With revPBE, we obtain for FePt2Ni [P4/mmm] (uniaxial strain ε = +2% along [001]) a density of states within about 0.2 eV of the Fermi level of 0.797 states/eV per atom, a mean Fermi velocity of 3.680 10⁵ m/s, a spin polarisation near the Fermi level of -53.69 % and a largest spin moment on one atom of 3.196 μB.
Calculations on FeCoGeSi [P21] with PBE (remark: doubtful) yield a density of states within about 0.2 eV of the Fermi level of 0.348 states/eV per atom and a spin polarisation near the Fermi level of -48.72 %.